Calculations on PdAu5 (space group Cmmm) with SevenNet-l3i5 (machine-learned potential) (remark: without LO-TO splitting) yield a top optical phonon of 132 cm⁻¹.
Calculations on AuV (space group P4/nmm, no. 129) with DFT (PBEsol) yield a lowest optical phonon at the zone centre (negative if imaginary) of 99.12 cm⁻¹.
With MACE-MPA-0+D3(BJ) (machine-learned potential), we obtain for InSbSe₃ (space group Cmc2₁, no. 36) (-1.5% strain applied along the [100] axis) an energy relative to the unstrained cell of 1.035 meV/atom and a uniaxial stress, positive in tension of -0.860 GPa.
With DFT (PBEsol), we obtain for Mg₃O₄Zn (space group Pm3̄m, no. 221) (-1% (001) biaxial strain) a volume of 9.3 Å³ per atom.
With DFT (PBEsol), we obtain for TiSiO₄ (titanium orthosilicate) (space group I4̄, no. 82) (+2% (001) biaxial strain) (remark: without LO-TO splitting) a top optical phonon of 1055 cm⁻¹.
Calculations on GaNi₂Pd (space group P4/mmm, no. 123) with DFT (PBEsol) (remark: without LO-TO splitting) yield a top optical phonon of 267 cm⁻¹.
With r2SCAN+D3(BJ)-ATM, we obtain for Cu5Ga (space group Cmmm) (+1% biaxial strain in the (001) plane) a density of states within about 0.2 eV of the Fermi level of 0.308 states/eV per atom, an energy relative to the unstrained cell of 1.160 meV/atom and a mean in-plane stress, positive in tension of 1.390 GPa.
Calculations on Br₆Li₂RbSb (space group R3̄, no. 148) (-1.6% (0001) biaxial strain) with MS2 yield a theoretical smallest direct gap of 3.260 eV.